YF3 (Cmcm) by r²SCAN → frequency of the highest polar LO mode 506 cm-1
pavonite (AgBi3S5) by r²SCAN → c_v at 298 K 0.239 J/(g K)
monoclinic LaY2N3 (C2/m) by r²SCAN + spin-orbit coupling (remark: The undoped crystal's own electrons and holes change the coefficient by 10 μV/K or more up to 10¹⁸ per cm³ at 600 K and up to 10¹⁹ at 900 K, and the second set's often at heavier doping and lower temperature too. Those values, of which some even have their sign reversed, hang on the gap, and on giving electrons and holes the same relaxation time. r2SCAN usually makes a gap too narrow. HSE06 gives these bands a gap of 1.04 eV) → intrinsic carrier concentration at 300 K 2.4e+14 cm⁻³, intrinsic carrier concentration at 600 K 3e+17 cm⁻³, intrinsic carrier concentration at 900 K 4.7e+18 cm⁻³
NaZn(CO3)(OH) (Pc) by r²SCAN (remark: without LO-TO splitting) → highest optical phonon frequency at Γ 3388 cm-1
Sr3Cu2O4F2 (I4/mmm) by r²SCAN and HSE06 → electronic part of the relative permittivity (ε_el) 3.81, ε_ion 19.2, refractive index n 1.95, optical birefringence 0.310, sub-gap reflectivity R 0.104, electronic dipole polarizability 17.5 Å³ per formula unit
tetragonal Mg2VO4 (I4_1/amd) by r²SCAN+U → root-mean-square displacement of magnesium along the c axis at 298 K 0.070 Å, root-mean-square displacement of magnesium perpendicular to the c axis at 298 K 0.072 Å, root-mean-square displacement of vanadium along the c axis at 298 K 0.054 Å, root-mean-square displacement of vanadium perpendicular to the c axis at 298 K 0.065 Å, root-mean-square displacement of oxygen along the c axis at 298 K 0.069 Å, root-mean-square displacement of oxygen perpendicular to the c axis at 298 K 0.074 Å
cubic Co3S4 (Fd-3m) by r²SCAN → average phonon frequency of the Co atoms 235 cm-1, average phonon frequency of the S atoms 304 cm-1
monoclinic GeNb2O6 (Cc), electrons by r²SCAN + spin-orbit coupling → maximum power factor divided by relaxation time at 300 K 15 ×10¹⁰ W/(m K² s), maximum power factor divided by relaxation time at 600 K 20 ×10¹⁰ W/(m K² s), maximum power factor divided by relaxation time at 900 K 22 ×10¹⁰ W/(m K² s)
CuHg2AlS4 (I-4), electrons by r²SCAN + spin-orbit coupling (remark: The undoped crystal's own electrons and holes change the coefficient by 10 μV/K or more up to 10¹⁸ per cm³ at 600 K and up to 10¹⁹ at 900 K, and the second set's often at heavier doping and lower temperature too. Those values hang on the gap, and on giving electrons and holes the same relaxation time. r2SCAN usually makes a gap too narrow. HSE06 gives these bands a gap of 1.33 eV) → S at carrier concentration 1e+18 cm⁻³ and T = 900 K -220 μV K⁻¹, S at carrier concentration 1e+19 cm⁻³ and T = 900 K -190 μV K⁻¹, S at carrier concentration 1e+20 cm⁻³ and T = 900 K -79 μV K⁻¹
monoclinic MnSe2I12 (C2/m) by r²SCAN+U+rVV10 → formation energy per atom -0.1 eV per atom
hexagonal Ca2CuZn2P3 (P6_3/mmc) by r²SCAN → mean longitudinal optical phonon energy 38 meV
monoclinic AgInW2O8 (C2/c) by r²SCAN → Ag rms displacement from equilibrium along a, ⟨u_a²⟩^(1/2), at 298 K 0.093 Å, rms vibrational amplitude of Ag in the b direction at 298 K 0.115 Å, root-mean-square displacement of silver along the c axis at 298 K 0.097 Å, In rms displacement from equilibrium along a, ⟨u_a²⟩^(1/2), at 298 K 0.070 Å, rms vibrational amplitude of In in the b direction at 298 K 0.087 Å, root-mean-square displacement of indium along the c axis at 298 K 0.076 Å
monoclinic InSbSe (Pm) by HSE06 + spin-orbit coupling → Seebeck coefficient along the maximum-conductivity direction at zero doping and T = 900 K -44 μV K⁻¹, S (undoped, second-best conducting axis, 900 K) -312 μV K⁻¹, S (undoped, third-best conducting axis, 900 K) -459 μV K⁻¹
BaSrMn2O5 (P4/mmm), at 300 K by r²SCAN+U → phonon thermal conductivity along the a axis 10 W/m·K, b-axis lattice thermal conductivity 10 W/m·K, c-axis lattice thermal conductivity 5.7 W/m·K
In3AsTeSe2 (Cm), holes by HSE06 + spin-orbit coupling → maximum power factor divided by relaxation time at 300 K 9.7 ×10¹⁰ W/(m K² s), maximum power factor divided by relaxation time at 600 K 19 ×10¹⁰ W/(m K² s), maximum power factor divided by relaxation time at 900 K 24 ×10¹⁰ W/(m K² s)
orthorhombic Ag3TaSe2S2 (Cmm2) by r²SCAN+rVV10 → average phonon frequency of the Ag atoms 86 cm-1, average phonon frequency of the Ta atoms 150 cm-1, average phonon frequency of the Se atoms 157 cm-1, average phonon frequency of the S atoms 271 cm-1
CrUSe3 (Pnma) by r²SCAN → single-axis rms displacement u_rms (Cr, 0 K) 0.046 Å, single-axis rms displacement u_rms (U, 0 K) 0.034 Å, single-axis rms displacement u_rms (Se, 0 K) 0.043 Å
triclinic NiSeO2 (P1) by r²SCAN+U (remark: without LO-TO splitting) → highest optical phonon frequency at Γ 812 cm-1
tetragonal Mg5SeS4 (I4/mmm) by r²SCAN → vib. free energy (50 K) 39 meV atom⁻¹, vib. free energy (100 K) 38 meV atom⁻¹, vib. free energy (200 K) 24 meV atom⁻¹, vib. free energy (298 K) 1 meV atom⁻¹, vib. free energy (600 K) -112 meV atom⁻¹, vib. free energy (1000 K) -320 meV atom⁻¹
cubic K2TlPuO6 (Fm-3m) by r²SCAN (remark: has imaginary modes) → min. phonon freq. (imag. as negative) -23 cm-1, largest phonon frequency in the Brillouin zone 725 cm-1
triclinic Ba(AsF6)2 (P1), electrons by r²SCAN + spin-orbit coupling → S at carrier concentration 1e+18 cm⁻³ and T = 300 K -488 μV K⁻¹, S at carrier concentration 1e+19 cm⁻³ and T = 300 K -292 μV K⁻¹, S at carrier concentration 1e+20 cm⁻³ and T = 300 K -120 μV K⁻¹, S at carrier concentration 1e+21 cm⁻³ and T = 300 K -24 μV K⁻¹
orthorhombic La2YSbO7 (Imma), electrons by HSE06 + spin-orbit coupling → S at carrier concentration 1e+18 cm⁻³ and T = 300 K -404 μV K⁻¹, S at carrier concentration 1e+19 cm⁻³ and T = 300 K -213 μV K⁻¹, S at carrier concentration 1e+20 cm⁻³ and T = 300 K -70 μV K⁻¹
trigonal Pd2Ga2Al (P-3m1) by r²SCAN → vib. free energy (50 K) 30 meV atom⁻¹, vib. free energy (100 K) 26 meV atom⁻¹, vib. free energy (200 K) 6 meV atom⁻¹, vib. free energy (298 K) -24 meV atom⁻¹, vib. free energy (600 K) -160 meV atom⁻¹, vib. free energy (1000 K) -400 meV atom⁻¹
hexagonal WMoSe4 (P-6m2) by r²SCAN+rVV10 → average phonon frequency of the W atoms 167 cm-1, average phonon frequency of the Mo atoms 234 cm-1, average phonon frequency of the Se atoms 196 cm-1
orthorhombic Cu2CdGeTe2S2 (Fmm2), holes by HSE06 + spin-orbit coupling → S at carrier concentration 1e+18 cm⁻³ and T = 300 K 430 μV K⁻¹, S at carrier concentration 1e+19 cm⁻³ and T = 300 K 247 μV K⁻¹, S at carrier concentration 1e+20 cm⁻³ and T = 300 K 126 μV K⁻¹, S at carrier concentration 1e+21 cm⁻³ and T = 300 K 66 μV K⁻¹
tetragonal AgMn2InS4 (I-42m), 300 K by r²SCAN → heat-carrier mean free path (median) 33 nm, median v_g of heat-carrying phonons 1.7 km/s, thermal-conductivity-weighted median phonon lifetime 18 ps
orthorhombic Cs2CoCl4 (Pnma) by r²SCAN+U+rVV10 → single-axis rms displacement u_rms (Cs, 298 K) 0.182 Å, single-axis rms displacement u_rms (Co, 298 K) 0.146 Å, single-axis rms displacement u_rms (Cl, 298 K) 0.195 Å
monoclinic CsPdTe (C2/m) by r²SCAN+rVV10 → largest phonon frequency in the Brillouin zone 233 cm-1, average phonon wavenumber 90 cm-1, Θ_D from the first moment of the phonon DOS 172 K, largest gap in the phonon spectrum 27 cm-1, zero-point vibrational energy 16.7 meV atom⁻¹, c_v at 298 K 0.200 J/(g K)
Ba2MgIrO6 (Fm-3m), at 600 K by r²SCAN → ω at 50% κ_ph accumulation (100 nm grains) 80 cm-1, ω at 90% κ_ph accumulation (100 nm grains) 200 cm-1
monoclinic AlVO4 (C2/m) by r²SCAN → vib. free energy (50 K) 85 meV atom⁻¹, vib. free energy (100 K) 84 meV atom⁻¹, vib. free energy (200 K) 79 meV atom⁻¹, vib. free energy (298 K) 68 meV atom⁻¹, vib. free energy (600 K) 1 meV atom⁻¹, vib. free energy (1000 K) -140 meV atom⁻¹
beta-V2O5 (P21/m), holes by HSE06 + spin-orbit coupling → S at carrier concentration 1e+18 cm⁻³ and T = 600 K 810 μV K⁻¹, S at carrier concentration 1e+19 cm⁻³ and T = 600 K 612 μV K⁻¹, S at carrier concentration 1e+20 cm⁻³ and T = 600 K 414 μV K⁻¹, S at carrier concentration 1e+21 cm⁻³ and T = 600 K 222 μV K⁻¹
tetragonal CsCd4As3 (P4/mmm) by r²SCAN+rVV10 → single-axis rms displacement u_rms (Cs, 298 K) 0.160 Å, single-axis rms displacement u_rms (Cd, 298 K) 0.135 Å, single-axis rms displacement u_rms (As, 298 K) 0.123 Å